RPBE//r²SCAN+rVV10 run on Cl/α-cristobalite SiO2(101) at a coverage of 4.9 nm⁻², etch step (*O)3SiCl + Cl2(g) → (*O)2SiCl2 + *OCl (Cl2 breaking the Si-O back bond), in-plane cell area of 1.63 nm² (remark: r2SCAN+rVV10 missed its lab check on barriers; a lower path may exist) finished: activation barrier relative to the adsorbed reactants = 3.18 eV, barrier height relative to the separated reactants = 3.43 eV, reverse barrier = 0.31 eV, ΔE‡_overall (maximum of Ej − Ei with state j after state i) = 3.43 eV
HSE06-D3(BJ)//r²SCAN+rVV10 run on F-Si(110) surface with each top Si atom singly terminated, etch step (*Si)(*SiF)SiF2 + F2(g) → (*Si)SiF3 + *SiF2 (F2 breaking the Si-Si chain bond; once the site has reacted with 1 F2), in-plane cell area of 1.25 nm² (remark: r2SCAN+rVV10 missed its lab check on barriers; a lower path may exist; for an etchant aimed at that atom, though a free one may go elsewhere) finished: activation barrier relative to the adsorbed reactants = 0.20 eV, barrier height relative to the separated reactants = 0.14 eV, ΔE‡_overall (maximum of Ej − Ei with state j after state i) = 0.20 eV
PBE0-D3(BJ) on r²SCAN+rVV10 geometries run on InGaZnO4 glass, reaction Ga-O + CH3OH → Ga-OCH3 + H-O of one molecule with one Ga-O bond, one site selected for a low-lying product, d(Ga–O) = 1.84 Å, attacked Ga with 4 O neighbors, leaving O with 2 Ga and 1 Zn, ∠ at O = 111° and 123° from this bond (remark: barely checked against measurements; a learned potential made the glass; other bonds change too; probably about 0.2 eV too low, to judge by coupled cluster on molecules; the search is unsure in glasses with a metal; includes the molecule's move from another atom, where it may react more easily) finished: reaction barrier measured from the molecule's most stable state beside the bond = 0.86 eV
r²SCAN+rVV10 run on clean GaP(110), reaction Sb(CH3)3(g) → Sb(CH3)2* + CH3* (dissociative adsorption; Sb(CH3)2 goes to the P atom and CH3 to the Ga atom) at two bonded surface atoms (bare Ga and bare P), 1.25 nm² cell (remark: this method missed its lab check on barriers; a higher saddle may lie on the way) finished: energy barrier relative to the adsorbed reactants = 1.78 eV, ETS relative to the separated reactants = 0.56 eV, reverse barrier = 2.06 eV
rev-vdW-DF2//r²SCAN+rVV10 run on β-Si3N4(0001) with 6.0 NH2 and 6.0 NH per nm², reaction N-H* + SiHCl3 → N-SiHCl2* + HCl (first ligand exchange), 1.50 nm² cell (remark: r2SCAN+rVV10 missed its lab check on barriers; a lower path may exist) finished: activation barrier relative to the adsorbed state = 0.31 eV, max(Ej − Ei) over all states i and later states j of the reaction path, including the desorbed state = 0.51 eV
r²SCAN+rVV10 run on dimerized Si0.5Ge0.5(100)-(2×1) with all dimer atoms singly capped by hydrogen, etch step (*Ge)(*Si)(*SiH)GeH + HCl(g) → (*Ge)(*Si)GeHCl + *SiH2 (HCl breaking the Ge-Si dimer bond), at the Ge initially bonded to H (1.54 Å), Si (2.40 Å), Si (2.46 Å) and Ge (2.44 Å), breaking its 2.46 Å bond, 1.22 nm² cell (remark: this method missed its lab check on barriers; a lower path may exist; one random arrangement of the alloy) finished: activation barrier relative to the adsorbed reactants = 1.45 eV, barrier height relative to the separated reactants = 1.25 eV, reverse barrier = 1.95 eV, ΔE‡_overall (maximum of Ej − Ei with state j after state i) = 1.45 eV
ωB97M-V//r²SCAN+rVV10 run on fluorinated α-Al2O3(0001) with 15.3 F/nm², ligand transfer F* + SiCl4 → Cl* + SiFCl3, which hands Cl to a top Al atom (originally bonded to 3 O and 3 F; already with 2 Cl in place of as many F), cell area 1.37 nm² (remark: r2SCAN+rVV10 missed its lab check on barriers; a higher saddle may lie on the way; a lower path may exist; a surface atom is also pulled from its site) finished: activation barrier relative to the adsorbed state = 2.76 eV, TS energy relative to separated reactants = 2.37 eV, activation energy of the reverse reaction, measured from the adsorbed products = 1.16 eV, largest cumulative energy rise from any state to a later one on the reaction and desorption pathway = 2.76 eV
r²SCAN+rVV10 run on bare Pt(111), reaction C5H5* + H* → CpH (ligand's removal by adsorbed hydrogen; following CpH → C5H5* + H*), 1.07 nm² cell (remark: not checked against measurements; its electronic state is in doubt) finished: reaction barrier = 0.96 eV, reverse reaction barrier relative to the adsorbed product state = 0.79 eV, max(Ej − Ei) over all states i and later states j of the reaction path, including the desorbed state = 2.82 eV
HSE06-D3(BJ)//r²SCAN+rVV10 with a ωB97M-V cluster correction run on H-terminated Ge(001)-(2×1) except at the reaction site, reaction Si2H5* + H* → SiH2* + SiH4(g) (elimination from an adsorbed fragment; the group's SiH3 leaves with the other site's H, and its Si atom bonds to that site) at neighbouring atoms of two dimers in one row (Ge-Si2H5 and Ge-H), surface supercell of 2.56 nm² (remark: not checked against measurements; a lower path may exist) finished: reaction barrier = 2.50 eV, reverse reaction barrier relative to the adsorbed product state = 1.61 eV
RPBE//r²SCAN+rVV10 run on monoclinic ZrO2(001) carrying 7.5 bridging OH groups per nm², etch step *Zr + *OH + HI(g) → *Zr-I + H2O(g) (HI turning OH into H2O), in-plane cell area of 1.07 nm² (remark: not checked against measurements; a barrierless path may exist) finished: activation barrier relative to the adsorbed reactants = 0.03 eV, barrier height relative to the separated reactants = 0.18 eV, activation energy of the reverse reaction starting from the adsorbed products = 0.50 eV, max(E_later − E_earlier) over all pairs of states on the reaction pathway, desorption included = 0.30 eV
rev-vdW-DF2//r²SCAN+rVV10 run on bare Co(0001), reaction F* + H* → HF (ligand's removal by adsorbed hydrogen; following HF → F* + H*), 0.84 nm² cell (remark: not checked against measurements) finished: reaction barrier = 1.24 eV, reverse reaction barrier relative to the adsorbed product state = 0.47 eV
r²SCAN+rVV10 run on clean TiN(100) surface, etch step O2(g) → 2 O (each on 1 Ti) (O2 breaking its O-O bond), cell area 1.16 nm² (remark: not checked against measurements) finished: activation barrier relative to the adsorbed state = 0.23 eV, TS energy relative to separated reactants = -2.98 eV, reverse barrier = 3.18 eV
r²SCAN on r²SCAN+rVV10 geometries run on LaAlO3 glass, reaction Al-O + H2O → Al-OH + H-O of one molecule with one Al-O bond, attack on Al in one AlO4 unit, breaking a representative 1.75 Å bond to O with 2 Al and 2 La neighbors at 85°, 121° and 126° to that bond (remark: barely checked against measurements; a learned potential made the glass; other bonds change too; probably about 0.2 eV too low, to judge by coupled cluster on molecules; the search is unsure in glasses with a metal; includes the molecule's move from another atom, where it may react more easily) finished: reaction barrier measured from the molecule's most stable state beside the bond = 0.67 eV
HSE06-D3(BJ)//r²SCAN+rVV10 run on amorphous AlOF, ligand transfer F* + AlCl2(CH3) → Cl* + AlFCl(CH3), which hands Cl to a top Al atom (originally bonded to 4 F and 2 O), 1.39 nm² cell (remark: r2SCAN+rVV10 missed its lab check on barriers; a lower path may exist; one site of one small amorphous model; the barrier may be largely the molecule's release from another site; the starting site has a lower form) finished: activation barrier relative to the adsorbed state = 1.34 eV, TS energy relative to separated reactants = -0.37 eV, activation energy of the reverse reaction, measured from the adsorbed products = 1.14 eV
RPBE//r²SCAN+rVV10 run on clean (111)A surface of GaAs with 2×2 reconstruction, reaction Sb(CH3)3(g) → Sb(CH3)2* + CH3* (dissociative adsorption; Sb(CH3)2 goes to the Ga atom and CH3 to the As atom) at two bonded surface atoms (bare Ga and bare As), surface supercell of 1.66 nm² (remark: r2SCAN+rVV10 missed its lab check on barriers; a structure isn't fully relaxed) finished: activation barrier relative to the adsorbed state = 2.52 eV, transition state energy with respect to the isolated reactants = 2.48 eV, reverse barrier = 1.68 eV
r²SCAN+rVV10 run on Al(111) clean surface, reaction OMe* → H2C=O* + H* (ligand's decomposition on a metal; following MeOH → OMe* + H), surface supercell of 1.10 nm² finished: reaction barrier = 1.92 eV, reverse barrier = 1.09 eV